Computed values

crystal  space group  case  theory  remark  result  lab value
AgBaSeF  #129  -  PBEsol  -  V/N 21.6 Å^3/atom  -
Sr2Cu2Ga  Immm  -  PBEsol  -  mean density of states in a window of roughly ±0.2 eV centred on EF 0.615 states/eV per atom; shear modulus (VRH average) 19.09 GPa; E_Hill 48.52 GPa; free-carrier plasma energy averaged over all directions 3.891 eV; ρ0λ averaged over transport directions 15.93 10⁻¹⁶ Ω m²; polycrystalline Poisson's ratio ν (Hill average) 0.271  -
CaSrO2  #62  -  r2SCAN  without LO-TO splitting  ω_max(Γ) 573 1/cm  -
half-Heusler BiPdSc  -  -  PBEsol  -  formation energy from the elements -0.86 eV/atom  -
Hf3ZrN4  #139  on the lattice of ZrTi3N4  r2SCAN+SOC  -  mean density of states in a window of roughly ±0.2 eV centred on EF 0.251 states/eV per atom  -
wurtzite aluminum antimonide  -  +0.75% biaxial strain in the (0001) plane  PBEsol on HSE06 bands + spin-orbit coupling  -  direction-averaged μe at 300 K 1487 cm2/V·s; average electron mobility in the strained plane at 300 K 2066 cm2/V·s; out-of-plane component of the electron mobility μn under in-plane strain (300 K) 328.4 cm2/V·s; one-third of the trace of the hole mobility tensor at 300 K 575.8 cm2/V·s; in-plane averaged hole mobility μh (strained plane, T = 300 K) 695.1 cm2/V·s; 300 K hole mobility in the direction normal to the strained plane 337.2 cm2/V·s  unstrained AlSb (cubic, F-43m): electron mobility = 200 cm²/(V s) (300 K), hole mobility = 420 cm²/(V s) (300 K)
AlGa2Ca4  #166  -  HSE06  -  formation energy from the elements -0.28 eV/atom  -
CGe3  P-4m2  -  PET-OMat-S (machine-learned potential)  -  bulk elastic modulus 92 GPa  -
InTi4C2P  #187  -  HISS  -  theoretical electronic band gap 0.00 eV  -
Ru2PtGa4  I4/mmm  -  r2SCAN+SOC  -  theoretical electronic band gap 0.00 eV  -
AgCuScY  #216  -  LDA  -  formation energy from the elements -0.26 eV/atom  -
CdRbF2Cl  #99  -  r2SCAN  -  V/N 22.7 Å^3/atom  -
Sr4GeTeI2  #10  +1.5% uniaxial strain along [100]  PBEsol  -  strain energy 0.976 meV/atom; uniaxial stress (+ tensile, − compressive) 0.562 GPa  -
NbCaBa2O6  #12  -3% uniaxial strain along [100]  LAK  -  mean density of states in a window of roughly ±0.2 eV centred on EF 0.924 states/eV per atom  -
GaIn3P2Sb2  #5  +2% biaxial strain in the (100) plane  r2SCAN  -  lattice parameter along the a axis 13.37 Å; b-axis length 6.255 Å; c-axis length 6.243 Å; density ρ 5.149 g cm⁻³; average nearest-neighbour interatomic distance 2.544 Å; shortest Ga–X distance (X in the first shell) 2.406 Å  -
TeCl3  #8  at 2 GPa  HSE06+D3  -  V/N 27.1 Å^3/atom  -